Compound	Symmetry	System	Functional	Result
HfWC	P31m	neutral W interstitial, 27-atom cell	GGA-PBEsol	average DOS within approximately ±0.4 eV of the Fermi level 0.443 states/eV per atom
Co3Ni	I4/mmm	-	TASK	average DOS within approximately ±0.4 eV of the Fermi level 0.821 states/eV per atom; DOS spin polarization near EF -72.28 %; highest spin moment of any atom 1.942 μB